Computed values

formula; space group; system; method; remark; result
KN4Sr; #12; start: PBEsol; G₀W₀@PBEsol; -; "Fermi-level renormalisation factor Z from one-shot GW on PBEsol 0.533; G0W0/PBEsol relative band narrowing at E_F 10 %; G0W0 occupied bandwidth (PBEsol starting point) 1.68 eV"
PaAs2; P4/nmm; -; r²SCAN; -; bulk elastic modulus 115 GPa
CoPt3O6; Cmmm; -; PBEsol+DMFT at 600 K with no U on the anions; -; "E(α = 5 μm⁻¹) in DMFT (insulator) 0.9 eV; optical absorption coefficient α at λ = 633 nm (DMFT) 20.0 per μm; DMFT reflectance at 633 nm 36 %; E_g (paramagnetic, DMFT optics) 0.5 eV; solar-weighted absorptance of the 200-nm-thick insulator film from dynamical mean-field theory 83 %"
Mn6Sn6Zr; #191; -; r²SCAN; -; heat of formation -0.14 eV/atom
S3SeZn4; #31; -; r²SCAN+rVV10; -; heat of formation -0.93 eV/atom
Dy3Ga9Pd2; #71; -; r²SCAN; 4f moments left out; magnetic moment 0.00 μB/atom
Mg2Al2Te2Se3; P-3m1; -; rev-vdW-DF2; -; heat of formation -0.90 eV/atom
InNaTe4Zn2; #121; -; r²SCAN+rVV10; -; "density ρ 4.99 g/cc; decomposition energy ΔE_d (compound minus competing phases) 59 meV per atom; cohesion energy 2.72 eV/atom"